Compound  Symmetry  Case  Method  Remark  Zr-91 spin-dipolar hyperfine constant A_dip (A∥ = A_iso + 2A_dip) [MHz]
monoclinic zirconia  P2_1/c  gallium–hafnium defect pair (GaZr–HfZr), charge 0, spin 1/2, about C1 symmetry, nucleus: Zr with 7 O at 2.05 to 2.29 Å, 2.29 Å from the atom with the most spin  DFT-HSE06  a lower, rearranged state exists; the isotropic part lacks core polarization  0.58
HfZrO4  Pc  Sr on Hf's site next to Ti on Hf's site, polar orthorhombic phase, Hf and Zr in alternate (001) planes, charge -1, spin 1/2, about C1 symmetry, nucleus: Zr with 7 O at 2.02 to 2.40 Å, 2.1 Å from the atom with the most spin  PBEsol on HSE06 geometries  this charge is never the stable one; the isotropic part lacks core polarization  0.54